Computed values

crystal; space group; system; functional; remark; result
chromium diffusion along the Σ5 (310)[001] symmetric tilt grain boundary in fcc gold; -; -; PBEsol; "the same calculation in r2SCAN missed its lab check; may depend on the cell's width"; activation enthalpy of diffusion in the [001] direction, including any defect formation enthalpy 1.05 eV
gas-phase dissociative electron attachment e⁻ + Zr(NEt2)2 → Zr(NEt2)⁻ + NEt2; -; -; r2SCAN-D4//ωB97X-D3(BJ); "not checked against measurements; a ground state's spin is unsure"; thermodynamic threshold (T = 0 K) 3.22 eV
O dangling bond (backed by one Si) near the interface of SiO2 on Si(110); -; 5.8 Å into the amorphous SiO2 from interface 1, Fermi level at the VBM of Si, against H2 molecules; HSE06; "one site in one model; not checked against measurements"; "formation energy of the charge state 0 defect from the hydrogen-passivated site 3.21 eV; formation energy of the charge state -1 defect from the hydrogen-passivated site 2.80 eV"
Hf(NH3)F4/HfN(100) with mixed Hf/N termination; -; -; RPBE//rev-vdW-DF2; "the same calculation in rev-vdW-DF2 missed its lab check; the program warned about an electronic state"; formation energy ΔEf with respect to solid hafnium and gaseous HF, NH3 and H2 -9.18 eV
rutile GeO2; P42/mnm; vacancy of O next to a vacancy of O, charge 0, atom: Ge with 3 O at 1.87 to 1.96 Å, 1.3 Å from the defect; HSE06 ΔSCF on r2SCAN geometries; such values missed their lab check; Ge 2p core-level shift relative to the perfect crystal -0.82 eV
vacant O site near the interface of SiO2 on 4H-SiC (0001) and (000-1); -; 0.4 Å into the amorphous SiO2 from interface 2, the C face, (000-1), of 4H-SiC against SiO2, total charge 0, reaction: Si-C + H2 → Si-H + H-C; HSE06; "one path at one site in one model; not checked against measurements"; "forward energy barrier 0.85 eV; reverse barrier 2.76 eV; reaction energy ΔEr (EFS − EIS) -1.91 eV"
amorphous oxide with a metal composition of In:Ga:Zn = 1:1:4; -; "O atom (bonded to 2 Ga and 2 Zn; 3.02 Å from the defect) at an O vacancy holding one H (charge +1; as H on metal; the missing O was bonded to 1 In, 1 Ga and 2 Zn; nearest metals Ga at 1.9 Å, Zn at 2.0 Å, In at 2.5 Å, Zn at 2.6 Å and Zn at 3.3 Å)"; LAK on r2SCAN geometries; "such values missed their lab check; a learned potential made the glass"; oxygen-17 quadrupolar coupling C_Q -2.08 MHz
Ru (0001), bare; -; dicarbonyl(cyclopentadienyl)(ethyl)ruthenium adsorbed, 1.01 nm² cell; RPBE//r2SCAN+rVV10; not checked against measurements; molecular ΔE_ads (negative for binding) -0.23 eV
gas-phase ion-pair formation e⁻ + TiCl2(NMe2) → TiCl(NMe2)⁺ + Cl⁻ + e⁻; -; -; r2SCAN-D4//ωB97X-D3(BJ); not checked against measurements; thermodynamic threshold (T = 0 K) 8.08 eV
MoCl4* on Mo(321); -; -; rev-vdW-DF2; some starts fell apart, so it may be short-lived; "shortest bond from adsorbate Mo to surface Mo 2.44 Å; shortest interfacial Cl–Mo bond, adsorbate Cl to surface Mo 2.49 Å; maximum Mo-Cl bond length within the adsorbate 2.60 Å"
copper dialuminide; I4/mcm; vacancy-assisted Ni migration, on Al's site, paired with a vacancy of Al; optB86b-vdW on r2SCAN geometries; not checked against measurements; impurity–vacancy binding energy (positive if attractive) 0.24 eV
the gas-phase dissociative electron attachment e⁻ + NbFCl2 → NbCl2⁻ + F; -; -; PBE0-D3(BJ)//ωB97X-D3(BJ); "not checked against measurements; a ground state's spin is unsure"; thermodynamic threshold (T = 0 K) 4.64 eV
SiH2 adspecies on the Si-terminated (011) surface of PtSi (cell axes b < a < c); -; -; rev-vdW-DF2; -; "adsorbate net charge from Bader charge analysis 0.43 e; ΔΦ upon adsorption (1 adsorbate per 1.58 nm²) -0.15 eV; harmonic ν_max of the adsorbate 2161 1/cm"
tin-alloyed rutile TiO2 containing 3 Sn in place of Ti per 8 formula units; -; one quasi-random cell, stress-free, space group Imm2, the ideal rutile cell's axes a ≤ b; PBEsol on r2SCAN+rVV10 geometries; "not checked against measurements; functionals give different space groups"; "mean Z*aa(O) -2.64 e; site-averaged b-axis Born effective charge of oxygen -2.64 e; Born effective charge along c averaged over all O ions -3.14 e"
reaction star-C4* → CCC* + C* on Ni/Si-terminated NiSi(111); -; star-C4: three bare carbon atoms around a fourth; rev-vdW-DF2; the surface itself rearranges; "breaking C–C bond length in the transition state 2.17 Å; ν‡ (magnitude of the imaginary frequency, fixed slab) 341 1/cm; net QTAIM charge on the adsorbate in the transition state -4.08 e; ZPE(TS) − ZPE(reactant state) -0.07 eV"
quartz (silica); P3221; H interstitial defect complexed with a H interstitial defect, charge -1, spin 1/2, about C2 symmetry, nucleus: Si with 2 H at 1.63 Å and 4 O at 1.68 to 1.73 Å, 1.63 Å from the atom with the most spin; HSE06; this charge is never the stable one; "atomic spin population (Voronoi partitioning) 0.047 electrons; s contribution to the site's PAW-sphere spin magnetisation -0.006 electrons; l = 1 component of the spin population in the atom's PAW sphere 0.023 electrons; Nd↑ − Nd↓ in the atom's PAW sphere 0.036 electrons"
gaseous NClBr2; -; name: dibromochloroamine; ωB97M-V//ωB97X-D3(BJ); -; "N 2p weight in the excess-electron MO of the relaxed anion 69 %; Br 4p weight in the excess-electron MO of the relaxed anion 16 %; Cl 3p weight in the excess-electron MO of the relaxed anion 13 %; r.m.s. radius of the attached electron's orbital in the geometry-optimised anion 1.5 Å"
α-AlF3(01-12) with one added AlF3 unit; -; reaction Al(HCOO)3* → Al(HCOO)3(g) at the added Al atom (originally bonded to 5 F), 1.92 nm² cell; RPBE//r2SCAN+rVV10; "not checked against measurements; a state may be metastable"; energy change on desorption of the etch product 1.89 eV
gas-phase reaction HfF4 + NH3 → HfF3(NH2) + HF; -; -; PBE0-D3(BJ); not checked against measurements; "enthalpy of reaction at 298 K 101.6 kJ mol⁻¹; reaction entropy at a temperature of 298 K and a pressure of 1 bar 27 J/(mol K)"
cobalt; Fm-3m; isolated 1.4 nm thick (111) slab, 7 atomic layers; PBEsol; this method missed its lab check on elements' work functions; Φ 5.19 eV
a-InGaO (In:Ga = 1:1); -; "O atom (bonded to 2 In and 1 Ga; 3.98 Å from the defect) at interstitial H (charge -1; as H on metal; nearest metals Ga at 1.6 Å, Ga at 2.5 Å, Ga at 2.5 Å, In at 2.9 Å and Ga at 3.2 Å)"; HSE06 on r2SCAN geometries; "such values missed their lab check; a learned potential made the glass; usually not the lowest form at this charge"; oxygen-17 quadrupolar coupling C_Q 6.25 MHz
monoclinic hafnium oxide; -; N-on-O substitution, on the O site with 3 Hf neighbours at a mean 2.08 Å, net spin 1 μB at charge +6 and 0 μB at charge +5, in a metastable form at charge +5; HISS; "it has rearranged away from the named sites; an unsure charge correction; the host also self-traps holes; such values missed their lab check"; vertical optical transition energy for hole ionization at q = +6 2.90 eV
CH3N(CH3)CH2C(CH2)O adsorbed on Cu(111); -; -; optB88-vdW//rev-vdW-DF2; the same calculation in rev-vdW-DF2 missed its lab check; formation energy ΔEf with respect to gaseous CH4, H2O, NH3 and H2 4.80 eV
amorphous InGaZnO4 (cooled at 270 K/ps); -; "O atom (bonded to 2 In, 1 Ga and 1 Zn; 2.53 Å from the defect) at an O vacancy holding two H (charge 0; as two H on metals; the missing O was bonded to 2 In and 2 Ga; nearest metals Ga at 1.8 Å, In at 2.1 Å, Ga at 2.4 Å, In at 2.5 Å and In at 3.6 Å)"; LAK on r2SCAN geometries; "such values missed their lab check; a learned potential made the glass"; oxygen-17 quadrupolar coupling C_Q 3.95 MHz